With r2SCAN meta-GGA, we obtain for Ba7Pd(BO3)6 [R-3] a mh (∥ ab) of 11 m0 and an effective hole mass along the crystallographic c axis of 6.6 m0. Calculations on Cu6Zn3Sn3Se4S8 [Cm] with r2SCAN meta-GGA yield a hole effective mass along the b axis of 0.33 m0, a mh* (4° from c*) of 1.1 m0 and a m* of holes at 4° from the a-axis of 1.6 m0. Calculations on UNdBr6 [#38] with r2SCAN+rVV10 yield a hole effective mass along the b axis of 0.70 m0. Calculations on Li3Ni5OF11 [P1] with r2SCAN+U yield a hole effective mass at 12 degrees from the direction perpendicular to the bc plane of 3.4 m0 and a hole effective mass mh* at 9° from [010] of 7.8 m0. Calculations on Li3NiCo2O6 [C2/m] with r2SCAN+U yield a hole effective mass at 5 degrees from the direction perpendicular to the bc plane of 1.6 m0, a valence-band hole effective mass at an angle of 5° to c of 4.0 m0 and a hole effective mass along the b axis of 16 m0. Calculations on BaZnTeO3Cl2 [#62] with r2SCAN meta-GGA yield an effective hole mass along the crystallographic c axis of 7.8 m0, a hole effective mass along the b axis of 9.3 m0 and a hole eff. mass (a direction) of 12 m0. Calculations on Tl2Rb3CsBr6 [#12] with r2SCAN+rVV10 yield a valence-band hole effective mass at an angle of 27° to c of 4.9 m0, a hole effective mass along the b axis of 5.3 m0 and a hole effective mass along a direction 14° from [101] of 8.4 m0. With r2SCAN+U, we obtain for In2MnK2O6 [#12] a hole effective mass along the b axis of 1.7 m0, a hole effective mass at 20 degrees from the direction perpendicular to the bc plane of 8.5 m0 and a hole effective mass along a direction 13° from [10−1] of 17 m0. Calculations on C28H36N2 [P-1] with r2SCAN+rVV10 yield a hole effective mass along a direction 14° from [01−1] of 7.7 m0 and a hole effective mass along a direction 19° from [1−10] of 27 m0. With r2SCAN meta-GGA, we obtain for MgCu2O4 [#63] a hole effective mass along the b axis of 1.6 m0, an effective hole mass along the crystallographic c axis of 2.5 m0 and a hole eff. mass (a direction) of 2.8 m0. Calculations on CoTl2F4 [#12] with r2SCAN+U yield a hole effective mass along the b axis of 8.8 m0, a hole effective mass along a direction 22° from [101] of 26 m0 and a hole effective mass along a direction 8° from [10−1] of 41 m0. Calculations on ZnLi2GeO4 [#7] with r2SCAN meta-GGA yield a mh* (13° from c*) of 2.5 m0, a m* of holes at 13° from the a-axis of 4.4 m0 and a hole effective mass along the b axis of 9.9 m0. With r2SCAN+rVV10, we obtain for C24H18Cl4N2O8 [P-1] a hole eff. mass (a direction) of 9.5 m0. Calculations on C3H14N2O11S2U [#2] with r2SCAN+rVV10 yield a valence-band hole effective mass at an angle of 2° to c of 3.7 m0 and a hole effective mass along a direction 12° from [110] of 40 m0. Calculations on C20H20Br4I2N4 [#2] with r2SCAN+rVV10 yield a hole effective mass at 4° from the normal to the ac plane of 2.8 m0, a hole effective mass along a direction 24° from [101] of 4.1 m0 and a valence-band hole effective mass at an angle of 18° to c of 28 m0. With r2SCAN+rVV10, we obtain for AgCs2Sb [#63] a hole eff. mass (a direction) of 1.5 m0, a hole effective mass along the b axis of 3.2 m0 and an effective hole mass along the crystallographic c axis of 3.7 m0. Calculations on Na3LiP2O7 [C2221] with r2SCAN meta-GGA yield an effective hole mass along the crystallographic c axis of 7.1 m0, a hole eff. mass (a direction) of 11 m0 and a hole effective mass along the b axis of 16 m0. With r2SCAN meta-GGA, we obtain for Ca2H3Br [#164] a mh (∥ ab) of 0.20 m0 and an effective hole mass along the crystallographic c axis of 2.1 m0. With r2SCAN meta-GGA, we obtain for Pa2Li3KS6 [#12] a hole effective mass along the b axis of 5.8 m0. Calculations on C10H8N4 [#2] with r2SCAN+rVV10 yield a hole effective mass along a direction 20° from [11−1] of 3.0 m0 and a hole effective mass along a direction 17° from [011] of 8.3 m0. With r2SCAN+rVV10, we obtain for Cs2AuBr4 [P4/mmm] a mh (∥ ab) of 2.5 m0. Calculations on NiKP3O9 [#146] with r2SCAN+U yield a mh (∥ ab) of 10 m0 and an effective hole mass along the crystallographic c axis of 14 m0. With r2SCAN+U+rVV10, we obtain for Fe2BiSi2O9 [#1] a m* of holes at 5° from the a-axis of 4.1 m0 and a hole effective mass at 5° from the normal to the ac plane of 15 m0. With r2SCAN meta-GGA, we obtain for Tc2Ra3O7 [#139] a mh (∥ ab) of 3.5 m0 and an effective hole mass along the crystallographic c axis of 18 m0. With r2SCAN meta-GGA, we obtain for MnCaSrS3 [#62] an effective hole mass along the crystallographic c axis of 6.3 m0, a hole eff. mass (a direction) of 6.8 m0 and a hole effective mass along the b axis of 16 m0. Calculations on LiAsBr4 [C2/c] with r2SCAN+rVV10 yield a hole effective mass along the b axis of 1.1 m0, a valence-band hole effective mass at an angle of 13° to c of 1.2 m0 and a hole effective mass at 13 degrees from the direction perpendicular to the bc plane of 2.8 m0. With r2SCAN+rVV10, we obtain for NaPmIn2I6 [R3] a mh (∥ ab) of 1.6 m0 and an effective hole mass along the crystallographic c axis of 10 m0. With r2SCAN meta-GGA, we obtain for Cs2GeW3O12 [#5] a m* of holes at 17° from the a-axis of 1.4 m0, a mh* (17° from c*) of 3.6 m0 and a hole effective mass along the b axis of 4.4 m0. Calculations on BaSn3O4 [P-62c] with r2SCAN meta-GGA yield a mh (∥ ab) of 1.1 m0 and an effective hole mass along the crystallographic c axis of 1.2 m0. Calculations on PON [#145] with r2SCAN meta-GGA yield a mh (∥ ab) of 4.9 m0 and an effective hole mass along the crystallographic c axis of 1.9 m0. Calculations on Na2PbC2O6 [#148] with r2SCAN meta-GGA yield a mh (∥ ab) of 5.1 m0 and an effective hole mass along the crystallographic c axis of 7.5 m0. With r2SCAN+rVV10, we obtain for YICl [#12] a hole effective mass along the b axis of 1.3 m0, a hole effective mass along a direction 23° from [101] of 3.6 m0 and a hole effective mass along a direction 19° from [10−1] of 28 m0.